{"compound": "YLF", "space_group": "I41/a", "method": "r2SCAN, from the elastic constants", "longitudinal sound speed of a polycrystal [km/s]": 5.75, "shear sound speed of a polycrystal [km/s]": 2.90, "Debye temperature from the elastic constants [K]": 421}
{"compound": "hexagonal pentatitanium trisilicide", "method": "r2SCAN, from the elastic constants", "longitudinal sound speed of a polycrystal [km/s]": 8.06, "shear sound speed of a polycrystal [km/s]": 4.84, "Debye temperature from the elastic constants [K]": 641, "experiment": "Debye temperature = 506 K"}
{"compound": "AlGeO3", "space_group": "P-31m", "method": "r2SCAN, from the elastic constants", "longitudinal sound speed of a polycrystal [km/s]": 7.69, "shear sound speed of a polycrystal [km/s]": 4.28, "Debye temperature from the elastic constants [K]": 608}